C15H12N2O (P21) / r2SCAN+rVV10 / minimum C–H interatomic distance: 1.08 Å / minimum C–O interatomic distance: 1.22 Å / minimum C–N interatomic distance: 1.31 Å / nearest-neighbour spacing d(C–C): 1.38 Å
HgPuO4 (P2_1/c) / r2SCAN+U / minimum Pu–O interatomic distance: 1.86 Å / minimum Hg–O interatomic distance: 2.00 Å
Rb2PuHCl6 (P-1) / r2SCAN+U / minimum H–Cl interatomic distance: 1.56 Å / minimum Pu–Cl interatomic distance: 2.68 Å / minimum Rb–Cl interatomic distance: 3.24 Å
Sc3Cu6Ga5 (Immm) / DFT (r2SCAN) / minimum Cu–Ga interatomic distance: 2.40 Å / minimum Sc–Cu interatomic distance: 2.84 Å
Zr4Se5S (C2/m) / DFT (r2SCAN) / minimum Zr–S interatomic distance: 2.52 Å / minimum Zr–Se interatomic distance: 2.67 Å
HfRh2IrB (P4/mmm) / DFT (r2SCAN) / minimum Ir–B interatomic distance: 2.05 Å / minimum Rh–B interatomic distance: 2.06 Å / minimum Hf–Rh interatomic distance: 2.91 Å
HfSnF6 (P2/c) / r2SCAN+rVV10 / minimum Hf–F interatomic distance: 2.03 Å / minimum Sn–F interatomic distance: 2.18 Å
Ga13Sn3 (Amm2) / DFT (r2SCAN) / nearest-neighbour spacing d(Ga–Ga): 2.70 Å / minimum Ga–Sn interatomic distance: 2.90 Å
Tl2MgMnO6 (R3) / DFT (r2SCAN) / minimum Mn–O interatomic distance: 1.89 Å / minimum Mg–O interatomic distance: 2.05 Å / minimum Tl–O interatomic distance: 2.16 Å
Y4SiTe3 (P2/c) / r2SCAN+rVV10 / minimum Y–Si interatomic distance: 2.80 Å / minimum Y–Te interatomic distance: 3.03 Å
C16H14CdN2O6 (C2/c) / r2SCAN+rVV10 / minimum H–O interatomic distance: 0.98 Å / minimum H–C interatomic distance: 1.08 Å / minimum C–O interatomic distance: 1.25 Å / nearest-neighbour spacing d(C–C): 1.33 Å / minimum N–C interatomic distance: 1.33 Å / minimum Cd–O interatomic distance: 2.30 Å
Cs2CdMnCl6 (Fm-3m) / r2SCAN+U+rVV10 / minimum Mn–Cl interatomic distance: 2.53 Å / minimum Cd–Cl interatomic distance: 2.62 Å / minimum Cs–Cl interatomic distance: 3.64 Å